Crystal  Space group  System  Theory  Remark  Result
Hf3Pt2Ni  #11  -  r²SCAN  -  average bond length from Hf to its 7 closest atoms 2.779 Å
TaMoRu2Si2  #25  superlattice with 1/1 periodicity  WC  -  electronic density of states near the Fermi level (within about 0.4 eV) 0.509 states/eV per atom
Cs2MnCdBr6  #164  superlattice with 1/1 periodicity  SOGGA  doubtful  hole effective mass (harmonic mean over directions) 1.585 m₀
HfZrTi2Se2Te6  #6  superlattice with 1/1 periodicity  DFT-LDA  -  electronic density of states near the Fermi level (within about 0.4 eV) 0.444 states/eV per atom
Ti8VMo  #85  superlattice with 2/2 periodicity  GGA-PBEsol  -  enthalpy of formation 0.01 eV per atom
Ta2CSeTe  -  two-dimensional (2D) nanosheet, parallel-stacked bilayer, Te on top of C  OFR2  -  electronic density of states near the Fermi level (within about 0.2 eV) 0.197 states/eV per atom
lithium metathioborate  #122  -  r²SCAN  -  calculated density 2.309 g/cm^3; mean nearest-neighbour distance 2.057 Å; lattice constant a 5.361 Å; lattice parameter c 8.195 Å; average bond length from S to its 2 closest atoms 1.937 Å
MnPtNi2  #119  -  SevenNet-0 (machine-learned potential)  not the ground state  V/N 12.7 Å^3/atom
TiMgGa  P63/mmc  -  r2SCAN+D3(BJ)-ATM  -  electronic density of states near the Fermi level (within about 0.4 eV) 0.574 states/eV per atom
Mn6O  #162  -  GGA-PBEsol  -  V/N 9.8 Å^3/atom
Ba2Ag4Zn2SiGe  #25  superlattice with 1/1 periodicity  M11-L  -  electronic density of states near the Fermi level (within about 0.4 eV) 0.353 states/eV per atom
Ta3Al  Cmcm  -  GGA-PBEsol  -  electronic density of states near the Fermi level (within about 0.4 eV) 0.610 states/eV per atom